Simulation summary

SCAN gives Ag₈Sn in I4/mmm, No. 139 (remark: doubtful) a density of states within about 0.4 eV of the Fermi level of 0.251 states/eV per atom.